DFT results

1. NbInO₄ (space group C2/m): r²SCAN constant-volume specific heat (Cv, 298 K) 0.421 kJ/(kg K)
2. GaZn₂AgTe₄ (space group I4̄2m): r2SCAN+rVV10 constant-volume specific heat (Cv, 298 K) 0.235 kJ/(kg K)
3. Zn₂SiS₄ (space group I4̄2m): r²SCAN constant-volume specific heat (Cv, 298 K) 0.524 kJ/(kg K)
4. CaMgSe2 (space group P4/mmm): r²SCAN constant-volume specific heat (Cv, 298 K) 0.427 kJ/(kg K)
5. Sr₂BN₂Br (space group R3̄m): r²SCAN constant-volume specific heat (Cv, 298 K) 0.402 kJ/(kg K)
6. tetragonal perovskite TiSnO3 (space group P4mm): r²SCAN constant-volume specific heat (Cv, 298 K) 0.466 kJ/(kg K)
7. MnY₂Te₄ (space group Fd3̄m): r2SCAN+rVV10 constant-volume specific heat (Cv, 298 K) 0.228 kJ/(kg K)
8. TiTl₂Cl₆ (space group Fm3̄m): r2SCAN+rVV10 constant-volume specific heat (Cv, 298 K) 0.316 kJ/(kg K)